Computed values

HSE gives the Te(Si)–Te(Si) center in Si-I (net spin 1 μB at charge +1 and 0 μB at charge 0) (remark: depends on the cell's size; such energies were too low in their lab check) a photon energy of vertical emission on electron capture at charge +1, if radiative of 0.07 eV, a vertical photoionisation energy for electron release from charge state 0 of 0.10 eV, a vertical transition energy for radiative hole capture, initial charge state 0 of 1.04 eV and an E_opt (vertical), hole photoionization to the valence band from charge +1 of 1.07 eV.

optB86b-vdW on r2SCAN geometries predicts that migration of the Be interstitial in Ni3 Si1 [Pm3̄m] (remark: not checked against measurements) has an activation energy for migration within the (001) plane of 0.66 eV, a 3D migration barrier of 0.75 eV and a transition-state solution energy of Be, highest saddle, vs. elemental bulk Be of 2.71 eV.

HSE gives the Si(Al)–V(N) center in w-AlN (net spin 0 μB at charge +2 and 1 μB at charge +1) (remark: the pair isn't bound at some charges) a generalised configuration coordinate offset ΔQ between the +2 and +1 charge states of 2.06 amu^½ Å and a largest atomic displacement between the +2 and +1 charge states of 0.23 angstrom.

r²SCAN gives heavily doped ZnTe (F-43m) with 3.12% substitution of Te by Br ([Br] = 5.6×10²⁰ cm⁻³) (periodic array of neutral dopants, at the undoped r2SCAN+rVV10 lattice, no spin-orbit coupling) (remark: the same calculation in HSE06 missed its lab check; the sampled k-points may miss some valleys) a blue shift of the absorption edge of the undoped host at the same electron concentration in jellium of 0.623 eV, a conductivity effective mass of the undoped host with an equal electron concentration in jellium of 0.251 m_e and an unscreened plasma energy ħω_p of the undoped host at the same electron density in jellium of 1.75 eV.

HSE06 ΔSCF on r2SCAN+rVV10 geometries gives a surface Cu atom (bonded to O, and to N of the adsorbate; 0.3 Å below the adsorbate-free surface's top heavy atom) beside intact adsorbed SiMe3(NMe2) on bare, unpassivated (111) Cu₂O (coverage 0.81 per nm²) (remark: its lab check passed, but had no case like this; another termination may be more stable; the surface is metastable, as it has a lower form; its calibration, in a metal, may not carry over; less sure for a transition metal in a compound) a BE(Cu 2p3/2) relative to E_vac of the surface prior to adsorption (single-line experimental calibration) of 937.81 eV.

HSE gives the F(O)–Hf(Si) center in quartz (SiO₂) [P3₂21] (charge 0, spin 1/2, about C1 symmetry, nucleus: F with 1 Hf at 1.99 Å and 1 Si at 2.18 Å, part of the defect, 2.18 Å from the atom with the most spin) (remark: this charge is never the stable one; in a test radical the isotropic part was over 25% off the all-electron value) a smallest-magnitude principal value of the ¹⁹F hyperfine tensor of 319 MHz, an intermediate-magnitude principal value of the ¹⁹F hyperfine tensor of 328 MHz, a principal fluorine-19 hyperfine coupling of greatest magnitude of 933 MHz and a core spin-polarization component of the ¹⁹F isotropic HFCC of -135 MHz.

HSE gives a vacancy of O next to interstitial H in hexagonal La2O3 [P-3m1] (charge -3, spin 1, on the O site with 4 La at a mean 2.39 Å, about C3v symmetry, nucleus: O with 4 La at 2.34 to 2.43 Å, 2.39 Å from the atom with the most spin, mean of 6 alike) (remark: not fully relaxed) a ¹⁷O isotropic hyperfine coupling constant of -1.28 MHz, an anisotropic ¹⁷O hyperfine coupling constant b (A∥ = a + 2b) of -0.89 MHz, a CQ(¹⁷O) of 0.64 MHz, a ηQ of 0.61, a spin density integrated over the atom's Voronoi cell of 0.046 electrons and a l = 1 component of the spin population in the atom's PAW sphere of 0.006 electrons.

HSE predicts that the Al(Si)–Y(Hf) center in Hf1 O4 Si1 [I4₁/amd] (charge -1, spin 1/2, about Cs symmetry, nucleus: O with 1 Si at 1.63 Å and 2 Hf at 2.11 to 2.29 Å, 2.73 Å from the atom with the most spin, mean of 2 alike) has a l = 1 component of the spin population in the atom's PAW sphere of 0.030 electrons.

PW6B95-D3(BJ)//ωB97X-D3(BJ) gives the exit-channel complex of the gas-phase VOCl₃ + AlI₃ → VOCl₂I + AlClI₂ ligand exchange (singlet) (remark: not checked against measurements) an enthalpy relative to the separated reactants at 298 K of -86.2 kJ/mol.

HSE06 ΔSCF on r2SCAN+rVV10 geometries predicts that a surface Ge atom (bonded to 3 Ge, and to C of the adsorbate; 0.7 Å below the adsorbate-free surface's top heavy atom) beside intact adsorbed CO on unpassivated germanium (100) in the p(2×2) tilted-dimer structure (coverage 0.78 per nm²) (remark: a 3p hole stands in for the 3d one) has a BE(Ge 3d5/2) relative to E_vac of the surface prior to adsorption (single-line experimental calibration) of 34.37 eV and a Ge 3d5/2 relative binding energy (substrate line set to zero) of 0.54 eV.

r2SCAN + T-matrix predicts that Al on C's site in 4H-SiC [P63mc] (4H polytype, hexagonal (h) C site, charge -1) (remark: not checked against measurements; the defect's scattering is probably a little low; a charged defect's resonance can depend on the cell's size) has a lowest resonance frequency in phonon scattering from the phase shifts, including broad resonances of 6.0 THz.

r2SCAN ΔSCF on r2SCAN+rVV10 geometries predicts that a surface Ag atom (bonded to H and 9 Ag; 0.1 Å above the adsorbate-free surface's top heavy atom; one of 2 alike) beside the adsorbed product of the step N2H4 → NHNH2* + H* (N2H4 dissociates at a bond to H) on clean Ag(111) surface (coverage 0.87 per nm²) (remark: the product may have lower forms) has an Ag 3d5/2 core-level binding energy (CLBE, Fermi-level reference, aligned to one measured peak) of 368.23 eV, an Ag 3d5/2 relative binding energy (substrate line set to zero) of -0.08 eV, an initial-state term of ΔEB(Ag 3d5/2) relative to the substrate line of -0.10 eV and a ΔBE_final(Ag 3d5/2) vs. substrate peak of 0.02 eV.

TASK on r2SCAN+rVV10 geometries gives a metal-ferroelectric-metal stack of (001)-oriented P4mm PbZr₀.₅Ti₀.₅O₃ and Ir(001) electrodes at zero bias (17 cation planes thick, ending in (Zr,Ti)O2, ordered alloy, fcc Ir strained to fit the film, abrupt single-domain model) (remark: the same calculation in HSE06 missed its lab check; carriers spilled into the film in r2SCAN+rVV10, so barriers and fields reflect a pinned band edge, not the interface) a conduction-band offset from the electrode Fermi level (P away from the interface) of 1.44 eV, a conduction-band offset from the electrode Fermi level (P toward the interface) of -0.02 eV, a depth of the valence-band maximum below the electrode Fermi level (P away from the interface) of 1.98 eV and a hole SBH at the interface on the head side of the polarization vector of 3.44 eV.

r²SCAN predicts that an extra Ag atom in amorphous Zn2SiO4 (mean over cells' lowest sites) (remark: not checked against measurements; a learned potential made the glass; inside a band) has a (+2/+1) level relative to the valence band maximum of -0.20 eV.

DD-PBE0 on HSE06 geometries predicts that Al on Si's site next to N on O's site in ZrSiO4 [I41/amd] (charge +3, spin 1/2, about C1 symmetry, nucleus: Zr with 8 O at 2.02 to 2.44 Å, 3.31 Å from the atom with the most spin) has a quadrupolar coupling constant of ⁹¹Zr of -37.8 MHz and a spin density integrated over the atom's Voronoi cell of 0.016 electrons.

r²SCAN predicts that a Ga atom (neighbours O at 1.82, 1.95, 2.05 and 2.18 Å; H at 1.54 Å; nearest metal Ga at 2.74 Å; 1.54 Å from the defect) at an O vacancy holding one H (charge -1; as H on metal; the missing O was bonded to 1 In and 2 Ga; nearest metals Ga at 1.5 Å, In at 1.6 Å, Ga at 2.3 Å, Ga at 3.3 Å and In at 3.4 Å) in amorphous In-Ga oxide (In:Ga = 1:2) (remark: such values missed their lab check; a learned potential made the glass; metals trap two of the electrons, and in HSE06 such forms are almost never as stable as charge +1) has a C_Q(⁷¹Ga) of -33.4 MHz and an asymmetry parameter η of the electric field gradient tensor of 0.41.

HSE06 ΔSCF on r2SCAN+rVV10 geometries gives an O atom (in C5H7O2; bonded to C, and to Zn of the surface; accepting an H bond from O) of reacted acetylacetone (enol) (split into C5H7O2 (on Zn) and H (on O)) on fluorinated wurtzite ZnO(101̄0) (F coverage 11.9 nm⁻²) (coverage 0.75 per nm²) (remark: its lab check passed, but had no case like this; the surface is metastable, as it has a lower form; other products may be lower) a BE(O 1s) relative to E_vac of the surface prior to adsorption (single-line experimental calibration) of 538.02 eV and an O 1s relative binding energy (substrate line set to zero) of 0.78 eV.

r2SCAN ΔSCF gives an In atom (neighbours O at 2.06, 2.07, 2.29 and 2.39 Å; H at 1.72 Å; nearest metal In at 3.17 Å; 1.72 Å from the defect) at an O vacancy holding two H (charge 0; as two H on metals; the missing O was bonded to 2 In and 1 Ga; nearest metals Ga at 1.9 Å, In at 2.0 Å, In at 2.1 Å, In at 3.4 Å and In at 3.8 Å) in amorphous In-Ga-O with In:Ga = 2:1 (remark: not checked against measurements; a learned potential made the glass; the structure isn't a minimum in HSE06; includes a lasting rearrangement of the glass) an EB(In 3d) − ⟨EB(In 3d, defect-free film)⟩ of -0.20 eV.

DD-PBE0 on HSE06 geometries predicts that the C(Si)–Hf(Si) center in beta-Si₃N₄ (charge +1, spin 1/2, about C1 symmetry) has a total carbon spin population of 0.00 electrons, a total hafnium spin population of -0.01 electrons, a total nitrogen spin population of 0.98 electrons and a total silicon spin population of 0.02 electrons.

transition-state theory on r2SCAN+rVV10 predicts that one CO2 molecule in amorphous phase of GeSe₂ (at one cell's bottleneck, centred 2.62 Å from the nearest atom of the undisturbed glass, closest contact O to Se 2.85 Å) (remark: not checked against measurements; a learned potential made the glass; may hold only below about 10^5 Pa; the top is approximate, as no saddle converged; uncertain by an order of magnitude or more; a real film may be far more permeable) has a log10 P at 25 °C for that cell (dilute-gas permeability P in mol/(m·s·Pa)) of -18.8.

HSE06 on r2SCAN geometries predicts that an H atom (neighbours In at 1.83 Å (which has 5 O), In at 2.08 Å (5 O), In at 2.37 Å (6 O); nearest O at 2.42 and 2.46 Å) at interstitial H (charge -1; as H on metal; nearest metals In at 1.8 Å, In at 2.1 Å, In at 2.4 Å, Zn at 3.0 Å and Zn at 3.1 Å) in amorphous In-Zn-O with In:Zn = 2:1 (remark: such values missed their lab check, which had only other elements; a learned potential made the glass; usually not the lowest form at this charge) has a nuclear quadrupole coupling constant C_Q of ²H of 0.040 MHz and an asymmetry parameter η of the electric field gradient tensor of 0.46.

ωB97X-D3(BJ) gives the gas-phase protolysis of the antimony complex Sb(N(CH₃)₂)3 by CH₃OH to give Sb(N(CH₃)₂)2(CH₃O) + HN(CH₃)₂ an entropy of reaction at 298 K and 1 bar of 11.6 J/(mol K) and a ΔZPVE from reactants to products of 3.3 kJ/mol.

optB88-vdW//rev-vdW-DF2 gives Si₂H₆* dissociation to 2 SiH₃* on Ru(101̄5) pre-covered with 8.9 O atoms/nm² (1.35 nm² cell) (remark: the same calculation in rev-vdW-DF2 missed its lab check on clean surfaces' barriers; it may split as it lands; the layer rearranges into a higher form than its reference, and a lower one may exist; the search may have missed a lower arrangement of the layer) an activation barrier relative to the adsorbed reactant of 0.57 eV.

DD-r2SCAN + one-dimensional multiphonon theory with HSE06 coupling predicts that N on O's site in HfO2 [Pca21] (on the O site with 3 Hf neighbours at a mean 2.10 Å, net spin 0 μB at charge +1 and 1 μB at charge 0) (remark: a lower electronic state was found; the carrier changes its orbital on the way; one vibration describes it poorly; such values missed their lab check badly, and real capture can be far faster) has a direct multiphonon-emission cross section for valence-band hole capture at 300 K, q = 0 of 5.4e-15 cm².